First-principles data

In8C in P42/mcm
functional: r²SCAN
net moment: 0.00 μB per atom

Hf4S5 in Cm, No. 8
functional: r²SCAN+rVV10
energy of formation: -1.70 eV per atom

YInSe2 in R-3m, No. 166
functional: r²SCAN+rVV10
volume: 28.0 Å³ per atom

AgCu2O4 in I41/a, No. 88
functional: r²SCAN
volume: 10.7 Å³ per atom